Relaxed structures from a DFT study of the etch step (*O)SiF3 + *Si-F → *O-*Si + SiF4(g) (SiF4 leaving, with a neighbour's F; once the site has reacted with 2 HF) on amorphous SiO2 with 4.1 F per nm²

They can include metastable forms, forms that only their symmetry keeps from distorting, and reference structures, such as a clean host or a free molecule. Many lattices were held, and may come from another functional. Learned potentials proposed many of the starting structures, and made any amorphous part.

A slab (8 F, 8 H, 54 O and 29 Si atoms), relaxed in r2SCAN+rVV10 with the first 34 atoms held:
99
Lattice="12.0481 0 0 -0.1842 12.0409 0 0 0 22.5" pbc="T T F"
H 6.495 8.504 6
H 1.397 2.37 6.221
H 5.891 4.253 6.189
H 11.44 11.547 6.236
O 0.269 11.591 6.618
O 0.771 2.226 6.933
O 8.161 3.645 7.092
H 10.633 4.226 7.212
Si 6.606 3.958 7.436
Si 6.571 8.685 7.449
Si 0.771 0.764 7.654
O 7.192 10.182 7.744
H 2.94 4.14 7.884
Si 9.444 3.98 8.027
O 5.941 2.668 8.148
O 7.549 7.546 8.092
O 5.076 8.57 8.086
O 2.237 0.405 8.21
O 6.488 5.182 8.481
O 9.145 0.083 8.704
O 11.695 0.874 8.784
O 9.067 5.368 8.81
O 3.884 10.753 8.875
O 9.703 2.679 8.951
Si 7.654 6.183 8.968
Si 7.948 10.878 9.001
Si 3.326 0.06 9.347
Si 10.2 1.178 9.301
Si 4.285 9.267 9.312
O 8.806 9.659 9.647
O 2.968 8.441 9.835
O 6.863 11.426 10.101
O 5.329 9.28 10.562
O 2.308 11.819 10.685
Si 2.94 4.274 9.352
O 2.977 5.87 9.501
Si 5.336 2.518 9.637
O 4.484 1.145 9.657
O 4.305 3.697 10.009
O 1.699 3.592 10.176
O 7.35 6.483 10.525
O 6.593 2.67 10.642
Si 2.871 7.026 10.597
O 10.257 1.043 10.905
Si 9.278 9.533 11.197
O 1.46 6.798 11.362
O 10.833 9.888 11.376
O 4.17 7.048 11.579
Si 1.268 3.258 11.719
Si 7.158 11.546 11.709
O 11.704 3.082 11.788
O 9.01 8.055 11.774
O 9.036 3.153 11.879
Si 4.999 8.414 11.93
Si 10.365 2.206 12.036
Si 7.523 2.559 11.959
Si 7.698 7.129 11.957
Si 2.047 0.283 12.144
O 8.405 10.588 12.053
O 7.742 0.985 12.176
O 2.015 1.905 12.224
O 0.35 11.801 12.312
O 6.44 7.989 12.526
O 1.69 4.524 12.664
Si 11.655 10.415 12.659
O 5.975 11.16 12.749
Si 1.238 6.079 12.802
O 4.038 9.254 12.916
O 8.05 5.979 13.026
O 0.638 9.236 13.047
O 6.773 3.264 13.2
O 2.774 11.603 13.266
O 11.752 6.129 13.363
O 10.399 1.487 13.477
F 4.627 4.627 13.618
F 4.487 2.098 13.652
O 2.038 7.057 13.844
O 10.671 10.839 13.883
Si 5.402 3.322 14.019
Si 3.441 10.313 13.989
Si 1.307 8.451 14.309
Si 6.073 11.288 14.385
Si 10.627 0.281 14.515
Si 8.545 5.758 14.532
F 9.074 4.285 14.695
O 6.661 0.705 14.922
Si 11.336 6.598 14.874
O 9.736 6.772 14.937
O 2.379 9.491 14.919
F 7.161 10.242 14.888
O 4.628 10.85 14.937
H 7.602 0.823 15.149
O 0.072 7.971 15.263
F 11.913 0.642 15.355
O 9.322 0.211 15.48
F 7.342 5.96 15.515
F 5.661 3.382 15.556
H 8.899 11.369 15.787
F 11.763 5.478 15.894

A slab (8 F, 8 H, 54 O and 29 Si atoms), relaxed in r2SCAN+rVV10 with the first 34 atoms held:
99
Lattice="12.0481 0 0 -0.1842 12.0409 0 0 0 22.5" pbc="T T F"
H 6.495 8.504 6
H 1.397 2.37 6.221
H 5.891 4.253 6.189
H 11.44 11.547 6.236
O 0.269 11.591 6.618
O 0.771 2.226 6.933
O 8.161 3.645 7.092
H 10.633 4.226 7.212
Si 6.606 3.958 7.436
Si 6.571 8.685 7.449
Si 0.771 0.764 7.654
O 7.192 10.182 7.744
H 2.94 4.14 7.884
Si 9.444 3.98 8.027
O 5.941 2.668 8.148
O 7.549 7.546 8.092
O 5.076 8.57 8.086
O 2.237 0.405 8.21
O 6.488 5.182 8.481
O 9.145 0.083 8.704
O 11.695 0.874 8.784
O 9.067 5.368 8.81
O 3.884 10.753 8.875
O 9.703 2.679 8.951
Si 7.654 6.183 8.968
Si 7.948 10.878 9.001
Si 3.326 0.06 9.347
Si 10.2 1.178 9.301
Si 4.285 9.267 9.312
O 8.806 9.659 9.647
O 2.968 8.441 9.835
O 6.863 11.426 10.101
O 5.329 9.28 10.562
O 2.308 11.819 10.685
Si 2.941 4.27 9.351
O 2.969 5.867 9.498
Si 5.338 2.521 9.636
O 4.484 1.148 9.662
O 4.313 3.705 10.007
O 1.708 3.578 10.175
O 7.362 6.46 10.537
O 6.608 2.685 10.626
Si 2.858 7.024 10.591
O 10.248 1.035 10.904
Si 9.281 9.537 11.198
O 1.441 6.801 11.348
O 10.833 9.886 11.39
O 4.157 7.038 11.578
Si 1.273 3.249 11.719
Si 7.159 11.542 11.709
O 11.71 3.07 11.78
O 9.002 8.06 11.77
Si 7.534 2.56 11.942
O 9.048 3.14 11.895
Si 4.983 8.41 11.921
Si 10.379 2.185 12.048
Si 7.691 7.138 11.961
O 8.413 10.598 12.049
Si 2.044 0.273 12.149
O 7.699 0.988 12.186
O 2.012 1.894 12.227
O 0.358 11.78 12.311
O 6.425 7.995 12.508
O 1.688 4.53 12.651
Si 11.632 10.42 12.69
Si 1.22 6.081 12.788
O 5.99 11.127 12.758
O 4.02 9.252 12.902
O 8.025 6.044 13.102
O 0.601 9.226 13.083
O 6.771 3.273 13.171
O 2.796 11.615 13.275
F 4.2 3.051 13.399
O 11.737 6.127 13.354
O 10.413 1.475 13.483
O 2.035 7.052 13.824
O 10.652 10.871 13.896
Si 3.43 10.301 13.988
Si 5.511 3.564 14.082
Si 1.295 8.433 14.322
F 5.362 5.087 14.396
Si 6.13 11.056 14.389
Si 10.718 0.314 14.58
Si 8.314 6.131 14.683
F 7.107 9.882 14.754
Si 11.34 6.557 14.883
O 2.373 9.479 14.918
O 4.64 10.799 14.941
O 9.756 6.759 14.993
O 6.977 0.328 15.065
F 0.091 0.638 15.196
F 8.221 4.669 15.261
O 0.096 7.913 15.296
H 6.429 1.062 15.369
F 5.646 2.782 15.448
F 7.245 7.007 15.417
H 8.706 0.349 15.578
O 9.659 0.331 15.77
F 11.769 5.398 15.858

A slab (8 F, 8 H, 54 O and 29 Si atoms), relaxed in r2SCAN+rVV10 with the first 34 atoms held:
99
Lattice="12.0481 0 0 -0.1842 12.0409 0 0 0 22.5" pbc="T T F"
H 6.495 8.504 6
H 1.397 2.37 6.221
H 5.891 4.253 6.189
H 11.44 11.547 6.236
O 0.269 11.591 6.618
O 0.771 2.226 6.933
O 8.161 3.645 7.092
H 10.633 4.226 7.212
Si 6.606 3.958 7.436
Si 6.571 8.685 7.449
Si 0.771 0.764 7.654
O 7.192 10.182 7.744
H 2.94 4.14 7.884
Si 9.444 3.98 8.027
O 5.941 2.668 8.148
O 7.549 7.546 8.092
O 5.076 8.57 8.086
O 2.237 0.405 8.21
O 6.488 5.182 8.481
O 9.145 0.083 8.704
O 11.695 0.874 8.784
O 9.067 5.368 8.81
O 3.884 10.753 8.875
O 9.703 2.679 8.951
Si 7.654 6.183 8.968
Si 7.948 10.878 9.001
Si 3.326 0.06 9.347
Si 10.2 1.178 9.301
Si 4.285 9.267 9.312
O 8.806 9.659 9.647
O 2.968 8.441 9.835
O 6.863 11.426 10.101
O 5.329 9.28 10.562
O 2.308 11.819 10.685
Si 2.989 4.228 9.325
O 2.96 5.831 9.418
O 4.495 1.163 9.683
Si 5.388 2.533 9.683
O 4.368 3.737 10.008
O 1.801 3.413 10.105
O 7.307 6.541 10.496
Si 2.88 6.984 10.512
O 6.602 2.783 10.771
O 10.285 0.942 10.893
O 1.457 6.739 11.239
Si 9.196 9.553 11.219
O 10.737 9.928 11.386
O 4.187 6.964 11.483
O 11.837 2.952 11.713
Si 1.393 3.108 11.655
O 9.204 3.107 11.666
Si 7.088 11.59 11.732
O 8.929 8.081 11.82
Si 7.599 7.174 11.946
Si 4.926 8.371 11.887
Si 10.475 2.131 11.977
Si 7.677 2.639 12.004
O 8.321 10.614 12.071
Si 2.022 0.16 12.17
O 7.645 1.04 12.251
O 2.089 1.783 12.285
O 0.317 11.717 12.304
O 1.88 4.417 12.508
O 6.353 8.029 12.532
Si 1.219 5.9 12.596
Si 11.517 10.407 12.707
O 5.869 11.154 12.736
O 3.855 9.098 12.848
O 11.69 5.721 12.935
O 7.816 5.999 12.982
F 4.729 2.452 13.095
O 0.338 9.107 13.11
O 2.651 11.406 13.322
O 7.51 3.494 13.409
O 10.417 1.524 13.458
O 1.836 6.862 13.752
O 10.557 10.916 13.906
Si 3.213 10.036 14.005
F 4.711 4.806 14.107
Si 8.146 4.885 14.056
Si 0.957 8.148 14.259
Si 4.445 3.299 14.386
Si 5.927 10.956 14.366
O 9.687 5.228 14.515
Si 11.192 5.849 14.481
Si 10.596 0.358 14.58
F 6.968 9.826 14.704
F 2.987 3.076 14.88
O 2.105 9.175 14.874
O 4.464 10.532 14.916
O 11.685 7.379 14.951
O 6.714 0.205 15.137
F 11.967 0.659 15.307
H 6.219 1.019 15.281
F -0.023 4.874 15.402
F 7.322 5.03 15.388
H 8.502 0.319 15.472
F 5.409 2.743 15.498
O 9.447 0.415 15.679

A slab (4 F, 8 H, 54 O and 28 Si atoms), relaxed in r2SCAN+rVV10 with the first 34 atoms held:
94
Lattice="12.0481 0 0 -0.1842 12.0409 0 0 0 22.5" pbc="T T F"
H 6.495 8.504 6
H 1.397 2.37 6.221
H 5.891 4.253 6.189
H 11.44 11.547 6.236
O 0.269 11.591 6.618
O 0.771 2.226 6.933
O 8.161 3.645 7.092
H 10.633 4.226 7.212
Si 6.606 3.958 7.436
Si 6.571 8.685 7.449
Si 0.771 0.764 7.654
O 7.192 10.182 7.744
H 2.94 4.14 7.884
Si 9.444 3.98 8.027
O 5.941 2.668 8.148
O 7.549 7.546 8.092
O 5.076 8.57 8.086
O 2.237 0.405 8.21
O 6.488 5.182 8.481
O 9.145 0.083 8.704
O 11.695 0.874 8.784
O 9.067 5.368 8.81
O 3.884 10.753 8.875
O 9.703 2.679 8.951
Si 7.654 6.183 8.968
Si 7.948 10.878 9.001
Si 3.326 0.06 9.347
Si 10.2 1.178 9.301
Si 4.285 9.267 9.312
O 8.806 9.659 9.647
O 2.968 8.441 9.835
O 6.863 11.426 10.101
O 5.329 9.28 10.562
O 2.308 11.819 10.685
Si 3.003 4.228 9.327
O 2.973 5.831 9.425
O 4.491 1.163 9.682
Si 5.394 2.526 9.687
O 4.386 3.74 10.005
O 1.826 3.409 10.119
O 7.29 6.544 10.493
Si 2.888 6.985 10.518
O 6.589 2.738 10.805
O 10.287 0.935 10.892
O 1.463 6.736 11.241
Si 9.159 9.54 11.23
O 10.692 9.943 11.408
O 4.196 6.972 11.488
O 11.851 2.936 11.699
Si 1.407 3.11 11.667
O 9.206 3.096 11.652
Si 7.063 11.591 11.728
O 8.924 8.056 11.817
Si 7.582 7.166 11.949
Si 4.925 8.384 11.896
Si 10.481 2.131 11.969
Si 7.686 2.618 12.028
O 8.235 10.551 12.097
Si 2.003 0.161 12.16
O 7.692 1.015 12.279
O 2.11 1.783 12.306
O 0.295 11.727 12.284
O 1.86 4.419 12.528
O 6.356 8.051 12.545
Si 1.205 5.901 12.599
O 5.75 11.248 12.635
Si 11.499 10.418 12.708
O 3.829 9.093 12.845
O 11.671 5.734 12.926
O 7.773 5.987 12.983
O 0.331 9.124 13.11
O 2.616 11.395 13.315
O 7.539 3.478 13.419
O 10.435 1.542 13.459
O 1.814 6.869 13.755
O 10.56 10.938 13.921
Si 3.185 10.02 14.003
Si 8.119 4.879 14.063
Si 5.479 11.638 14.203
Si 0.934 8.151 14.258
O 5.241 1.142 14.362
H 4.311 1.378 14.412
O 9.66 5.249 14.51
Si 11.165 5.86 14.472
Si 10.66 0.389 14.58
O 11.656 7.392 14.942
O 2.086 9.17 14.884
O 4.436 10.587 14.874
F 6.859 11.476 14.972
F 0.017 0.686 15.24
F -0.049 4.885 15.393
F 7.295 5.039 15.389
H 8.667 0.159 15.575
O 9.565 0.47 15.739

A slab (4 F, 8 H, 54 O and 28 Si atoms), relaxed in r2SCAN+rVV10 with the first 34 atoms held:
94
Lattice="12.0481 0 0 -0.1842 12.0409 0 0 0 22.5" pbc="T T F"
H 6.495 8.504 6
H 1.397 2.37 6.221
H 5.891 4.253 6.189
H 11.44 11.547 6.236
O 0.269 11.591 6.618
O 0.771 2.226 6.933
O 8.161 3.645 7.092
H 10.633 4.226 7.212
Si 6.606 3.958 7.436
Si 6.571 8.685 7.449
Si 0.771 0.764 7.654
O 7.192 10.182 7.744
H 2.94 4.14 7.884
Si 9.444 3.98 8.027
O 5.941 2.668 8.148
O 7.549 7.546 8.092
O 5.076 8.57 8.086
O 2.237 0.405 8.21
O 6.488 5.182 8.481
O 9.145 0.083 8.704
O 11.695 0.874 8.784
O 9.067 5.368 8.81
O 3.884 10.753 8.875
O 9.703 2.679 8.951
Si 7.654 6.183 8.968
Si 7.948 10.878 9.001
Si 3.326 0.06 9.347
Si 10.2 1.178 9.301
Si 4.285 9.267 9.312
O 8.806 9.659 9.647
O 2.968 8.441 9.835
O 6.863 11.426 10.101
O 5.329 9.28 10.562
O 2.308 11.819 10.685
Si 2.993 4.231 9.326
O 2.967 5.834 9.42
O 4.495 1.163 9.684
Si 5.388 2.532 9.683
O 4.375 3.74 10.004
O 1.814 3.416 10.117
O 7.301 6.549 10.493
Si 2.882 6.985 10.516
O 6.59 2.771 10.79
O 10.286 0.939 10.893
O 1.457 6.738 11.239
Si 9.191 9.549 11.222
O 10.727 9.944 11.391
O 4.191 6.968 11.485
O 9.213 3.109 11.646
O 11.856 2.933 11.716
Si 1.412 3.11 11.671
Si 7.085 11.588 11.729
O 8.931 8.072 11.821
Si 7.594 7.175 11.946
Si 4.926 8.377 11.89
Si 10.483 2.133 11.972
Si 7.692 2.636 12.001
O 8.299 10.594 12.076
Si 2.024 0.165 12.171
O 7.663 1.035 12.249
O 2.127 1.788 12.296
O 0.312 11.739 12.309
O 1.864 4.424 12.526
O 6.357 8.046 12.537
Si 1.207 5.905 12.599
Si 11.506 10.43 12.711
O 5.845 11.18 12.719
O 3.848 9.099 12.845
O 11.673 5.734 12.931
O 7.783 5.987 12.974
O 0.327 9.132 13.12
O 2.643 11.399 13.319
O 7.531 3.475 13.41
O 10.408 1.542 13.459
O 1.818 6.875 13.751
O 10.537 10.937 13.903
Si 3.205 10.032 14.005
Si 8.127 4.881 14.054
Si 0.942 8.16 14.26
Si 5.885 11.049 14.356
O 9.662 5.25 14.511
Si 11.17 5.865 14.477
Si 10.543 0.371 14.581
F 7.003 10.024 14.766
O 11.667 7.393 14.947
O 2.097 9.177 14.878
O 4.457 10.531 14.91
H 6.072 1.206 14.954
O 6.557 0.384 15.067
H 8.413 0.44 15.403
F 11.882 0.663 15.366
F -0.054 4.884 15.402
F 7.293 5.02 15.379
O 9.353 0.427 15.638

A slab (4 F, 8 H, 54 O and 28 Si atoms), relaxed in r2SCAN+rVV10 with the first 34 atoms held:
94
Lattice="12.0481 0 0 -0.1842 12.0409 0 0 0 22.5" pbc="T T F"
H 6.495 8.504 6
H 1.397 2.37 6.221
H 5.891 4.253 6.189
H 11.44 11.547 6.236
O 0.269 11.591 6.618
O 0.771 2.226 6.933
O 8.161 3.645 7.092
H 10.633 4.226 7.212
Si 6.606 3.958 7.436
Si 6.571 8.685 7.449
Si 0.771 0.764 7.654
O 7.192 10.182 7.744
H 2.94 4.14 7.884
Si 9.444 3.98 8.027
O 5.941 2.668 8.148
O 7.549 7.546 8.092
O 5.076 8.57 8.086
O 2.237 0.405 8.21
O 6.488 5.182 8.481
O 9.145 0.083 8.704
O 11.695 0.874 8.784
O 9.067 5.368 8.81
O 3.884 10.753 8.875
O 9.703 2.679 8.951
Si 7.654 6.183 8.968
Si 7.948 10.878 9.001
Si 3.326 0.06 9.347
Si 10.2 1.178 9.301
Si 4.285 9.267 9.312
O 8.806 9.659 9.647
O 2.968 8.441 9.835
O 6.863 11.426 10.101
O 5.329 9.28 10.562
O 2.308 11.819 10.685
Si 2.995 4.232 9.326
O 2.966 5.835 9.422
O 4.494 1.163 9.683
Si 5.388 2.531 9.685
O 4.378 3.742 10.003
O 1.816 3.415 10.113
O 7.297 6.554 10.491
Si 2.887 6.985 10.519
O 6.587 2.763 10.797
O 10.288 0.941 10.894
O 1.464 6.74 11.246
Si 9.186 9.546 11.221
O 10.726 9.934 11.38
O 4.199 6.969 11.483
O 9.205 3.108 11.646
O 11.849 2.948 11.701
Si 1.408 3.112 11.664
Si 7.079 11.586 11.732
O 8.927 8.072 11.825
Si 7.588 7.175 11.946
Si 4.924 8.382 11.894
Si 10.481 2.144 11.961
Si 7.684 2.63 12.014
O 8.299 10.594 12.079
Si 2.02 0.165 12.168
O 7.674 1.028 12.257
O 2.107 1.786 12.292
O 0.307 11.733 12.302
O 1.864 4.421 12.522
O 6.357 8.051 12.544
Si 1.21 5.901 12.602
Si 11.521 10.41 12.691
O 5.833 11.178 12.706
O 3.83 9.094 12.839
O 11.675 5.732 12.931
O 7.78 5.982 12.966
O 0.339 9.112 13.097
O 2.627 11.392 13.316
O 7.544 3.471 13.423
O 10.439 1.551 13.455
O 1.818 6.864 13.761
O 10.556 10.904 13.898
Si 3.193 10.027 14.002
Si 8.122 4.885 14.056
Si 0.943 8.151 14.256
Si 5.784 11.227 14.352
Si 10.432 0.335 14.518
O 9.661 5.255 14.509
Si 11.168 5.866 14.474
O 6.082 0.67 14.946
O 11.659 7.399 14.94
O 2.084 9.175 14.878
F 7.006 10.339 14.872
O 4.438 10.525 14.906
H 6.96 1.07 14.984
O 8.996 0.327 15.255
F -0.057 4.893 15.407
F 7.293 5.047 15.379
F 11.583 0.656 15.548
H 8.438 11.5 15.454

A slab (4 F, 8 H, 54 O and 28 Si atoms), relaxed in r2SCAN+rVV10 with the first 34 atoms held:
94
Lattice="12.0481 0 0 -0.1842 12.0409 0 0 0 22.5" pbc="T T F"
H 6.495 8.504 6
H 1.397 2.37 6.221
H 5.891 4.253 6.189
H 11.44 11.547 6.236
O 0.269 11.591 6.618
O 0.771 2.226 6.933
O 8.161 3.645 7.092
H 10.633 4.226 7.212
Si 6.606 3.958 7.436
Si 6.571 8.685 7.449
Si 0.771 0.764 7.654
O 7.192 10.182 7.744
H 2.94 4.14 7.884
Si 9.444 3.98 8.027
O 5.941 2.668 8.148
O 7.549 7.546 8.092
O 5.076 8.57 8.086
O 2.237 0.405 8.21
O 6.488 5.182 8.481
O 9.145 0.083 8.704
O 11.695 0.874 8.784
O 9.067 5.368 8.81
O 3.884 10.753 8.875
O 9.703 2.679 8.951
Si 7.654 6.183 8.968
Si 7.948 10.878 9.001
Si 3.326 0.06 9.347
Si 10.2 1.178 9.301
Si 4.285 9.267 9.312
O 8.806 9.659 9.647
O 2.968 8.441 9.835
O 6.863 11.426 10.101
O 5.329 9.28 10.562
O 2.308 11.819 10.685
Si 3.004 4.229 9.327
O 2.976 5.832 9.425
O 4.492 1.163 9.681
Si 5.394 2.525 9.688
O 4.387 3.74 10.005
O 1.826 3.411 10.119
O 7.29 6.545 10.493
Si 2.889 6.985 10.519
O 6.59 2.737 10.804
O 10.286 0.935 10.892
O 1.463 6.735 11.24
Si 9.159 9.539 11.23
O 10.692 9.942 11.408
O 4.195 6.974 11.49
O 11.85 2.938 11.697
Si 1.406 3.11 11.666
O 9.205 3.096 11.652
Si 7.064 11.591 11.728
O 8.924 8.055 11.817
Si 7.581 7.166 11.949
Si 4.925 8.386 11.897
Si 10.481 2.132 11.968
Si 7.685 2.618 12.029
O 8.236 10.551 12.096
Si 2.002 0.162 12.159
O 7.691 1.015 12.281
O 2.107 1.783 12.304
O 0.292 11.73 12.281
O 1.859 4.418 12.529
O 6.356 8.053 12.545
Si 1.205 5.901 12.598
O 5.751 11.247 12.634
Si 11.5 10.42 12.707
O 3.831 9.095 12.848
O 11.67 5.734 12.925
O 7.767 5.986 12.982
O 0.333 9.127 13.109
O 2.609 11.392 13.315
O 7.537 3.477 13.419
O 10.437 1.543 13.459
O 1.813 6.87 13.754
O 10.561 10.938 13.922
Si 3.182 10.022 14.003
Si 8.117 4.879 14.062
Si 5.475 11.64 14.2
O 5.233 1.145 14.337
Si 0.934 8.152 14.257
H 4.32 1.373 14.527
O 9.658 5.253 14.507
Si 11.163 5.863 14.47
Si 10.655 0.389 14.58
O 11.655 7.394 14.939
O 2.085 9.17 14.885
O 4.43 10.595 14.876
F 6.854 11.475 14.971
F 0.008 0.688 15.25
F -0.055 4.887 15.394
F 7.294 5.037 15.389
H 8.659 0.148 15.564
O 9.552 0.467 15.732

A slab (4 F, 8 H, 54 O and 28 Si atoms), relaxed in r2SCAN+rVV10 with the first 34 atoms held:
94
Lattice="12.0481 0 0 -0.1842 12.0409 0 0 0 22.5" pbc="T T F"
H 6.495 8.504 6
H 1.397 2.37 6.221
H 5.891 4.253 6.189
H 11.44 11.547 6.236
O 0.269 11.591 6.618
O 0.771 2.226 6.933
O 8.161 3.645 7.092
H 10.633 4.226 7.212
Si 6.606 3.958 7.436
Si 6.571 8.685 7.449
Si 0.771 0.764 7.654
O 7.192 10.182 7.744
H 2.94 4.14 7.884
Si 9.444 3.98 8.027
O 5.941 2.668 8.148
O 7.549 7.546 8.092
O 5.076 8.57 8.086
O 2.237 0.405 8.21
O 6.488 5.182 8.481
O 9.145 0.083 8.704
O 11.695 0.874 8.784
O 9.067 5.368 8.81
O 3.884 10.753 8.875
O 9.703 2.679 8.951
Si 7.654 6.183 8.968
Si 7.948 10.878 9.001
Si 3.326 0.06 9.347
Si 10.2 1.178 9.301
Si 4.285 9.267 9.312
O 8.806 9.659 9.647
O 2.968 8.441 9.835
O 6.863 11.426 10.101
O 5.329 9.28 10.562
O 2.308 11.819 10.685
Si 3.004 4.23 9.327
O 2.978 5.833 9.426
O 4.493 1.162 9.679
Si 5.393 2.525 9.687
O 4.386 3.739 10.005
O 1.823 3.415 10.114
O 7.289 6.543 10.494
Si 2.888 6.986 10.519
O 6.588 2.734 10.805
O 10.283 0.939 10.893
O 1.46 6.739 11.237
Si 9.16 9.536 11.229
O 10.692 9.939 11.408
O 4.192 6.976 11.493
O 11.843 2.951 11.687
Si 1.401 3.113 11.661
O 9.201 3.102 11.653
Si 7.069 11.592 11.726
O 8.925 8.052 11.816
Si 7.582 7.164 11.948
Si 4.926 8.387 11.899
Si 10.48 2.139 11.965
Si 7.684 2.617 12.029
O 8.237 10.547 12.097
Si 1.999 0.166 12.158
O 7.7 1.014 12.28
O 2.094 1.785 12.296
O 0.285 11.736 12.271
O 1.854 4.422 12.524
O 6.358 8.052 12.544
Si 1.2 5.903 12.594
O 5.758 11.251 12.636
Si 11.501 10.425 12.704
O 11.665 5.739 12.923
O 3.843 9.095 12.862
O 7.767 5.984 12.983
O 0.331 9.132 13.113
O 2.587 11.373 13.306
O 7.536 3.474 13.423
O 10.444 1.552 13.457
O 1.808 6.87 13.751
O 10.561 10.944 13.918
Si 3.176 10.025 14.006
Si 8.119 4.877 14.061
O 5.219 1.142 14.218
Si 5.477 11.636 14.195
Si 0.932 8.154 14.257
O 9.657 5.252 14.51
Si 11.162 5.864 14.468
Si 10.651 0.394 14.575
O 11.653 7.395 14.942
O 2.086 9.165 14.891
O 4.419 10.611 14.882
H 4.795 1.531 14.986
F 6.832 11.442 15.01
F -0.008 0.694 15.266
F -0.053 4.888 15.391
F 7.295 5.032 15.39
H 8.651 0.113 15.536
O 9.529 0.468 15.712
